1. ordered In0.5Ga0.5Te in P-6m2, #187: PBE+D3(BJ) (remark: without LO-TO splitting) top optical phonon 273 cm⁻¹
2. ordered CdTe0.5Se0.5 in P-4m2, #115, ε_biax = -3.6% in the (110) plane: DFT (r2SCAN) volume 31.1 Å³ per atom
3. Mo3TaS5Se3 in Pm, #6, under uniaxial strain of +0.75% in the [001] direction: GFN1-xTB (tight binding) volume 18.2 Å³ per atom
4. ordered Ge0.5Si0.5C in P3m1, #156: HSE06@PBE calculated smallest direct gap 4.103 eV
5. ordered Si0.5Ge0.5 in P6_3/mmc, #194: GFN1-xTB (tight binding) density of states within about 0.2 eV of the Fermi level 0.469 states/eV per atom, mean Fermi velocity 6.433 10⁵ m/s, energy relative to the Cm structure 384.7 meV/atom
6. ZrCaO2Se in P4/mmm, #123: SCAN volume 18.4 Å³ per atom
7. beta-silicon nitride in P6_3/m, #176, ε_biax = +1% in the (10-10) plane: PET-OMat-S+D3(BJ) (machine-learned potential) energy relative to the unstrained cell 3.039 meV/atom, mean in-plane stress, positive in tension 4.579 GPa
8. ZrHf2CN2 in Imm2, #44: DFT (LDA) longest distance from Zr to its first shell of neighbours 2.309 Å
9. ordered ZnS0.5Te0.5 in P6_3mc, #186: hybrid DFT (HSE06) calculated band gap 1.29 eV [experiment: ZnS0.5Te0.5 (alloy): band gap 2.36 eV]
10. Zr2HfSiO8 in R-3m, #166, keeping the HfZr2TiO8 lattice: DFT (PBEsol) mean electron mass 1.35 electron masses
11. ZrSnO3 in Pm-3m, #221, keeping the PbZrO3 lattice: DFT (LDA) bulk modulus 177 GPa
12. AlTlH4 in I4/mcm, #140: PET-MAD-S 1.6 (machine-learned potential) energy of formation 0.10 eV per atom
13. MnCdSe2 in Cm, #8, ε_biax = -1.6% in the (010) plane: DFT (PBEsol) lattice constant a 7.059 Å, lattice constant b 4.292 Å, lattice constant c 6.732 Å, density 5.298 g/cm³, mean distance to the nearest neighbour 2.507 Å, shortest distance from Se to its first shell of neighbours 2.474 Å
14. HfSTe, sheet, +0.5% biaxial strain in its plane: DFT (PBEsol) (remark: doubtful) density of states within about 0.2 eV of the Fermi level 0.210 states/eV per atom
15. ordered Mo0.75W0.25S2 in Imm2, #44, ε_biax = +1.5% in the (010) plane: GFN1-xTB (tight binding) (remark: doubtful: it relaxed to a cell whose proportions differ from the given one's by over 8%) calculated smallest direct gap 1.085 eV
16. TiZr2N3 in P-3m1, #164: DFT (r2SCAN) energy of formation -1.90 eV per atom